Calculated properties

According to r2SCAN+rVV10, charge-compensated La/Y co-doped polar orthorhombic Hf0.5Zr0.5O2 (Pca2_1) with La on 3.12% and Y on 3.12% of cation sites and vacancies on 1.56% of O sites (stress-free, one quasi-random Hf15Zr15LaYO63 cell, uniform polarization reversal with oxygen crossing the cation planes, through Pbcm) (remark: not checked against measurements) has a switching barrier Eb of 141.0 meV per formula unit, an energy offset of the reversed-polarization state from the starting state, without dopant migration of -2.7 meV per formula unit and a half the switched polarization along c of 65.8 μC/cm².
According to GGA-PBEsol, the nonpolar orthorhombic Pbcn polymorph of HfO2 at cation fractions of 12.5% In and 12.5% Ta (stress-free, one quasi-random Hf24In4Ta4O64 cell) (remark: not checked against measurements) has a shortest axis of the pseudocubic unit cell of 4.886 Å, a length of the middle pseudocubic axis of 5.200 Å and a largest pseudocubic lattice parameter of 5.732 Å.
According to rev-vdW-DF2, the surface reaction RhCl(PF3)2_ads → Rh(PF3)2_ads + Cl_ads on single-crystal Rh(211) (remark: this method puts whole depositions too far uphill; a bond is so stretched that an adsorbate may be little more than its pieces) has a reaction energy at infinite separation of the adsorbed species of -0.59 eV.
According to HSE06 on r2SCAN+rVV10 geometries, an unsupported (101) nanosheet comprising 6 cationic layers of orthorhombic Pca21-ZrO2 (polar axis c, with 3 H2O taken up on each face and 1 × (H⁺ taken off on the positive face and H⁺ added on the negative face) per 37 Å² cell) (remark: this method missed its lab check; sensitive to the arrangement of H; the k-mesh can miss a band edge) has an ionisation energy from the bulk band edge (polarisation's positive face) of 7.52 eV and an ionisation potential from the bulk valence band maximum at the negatively polarised face of 6.14 eV.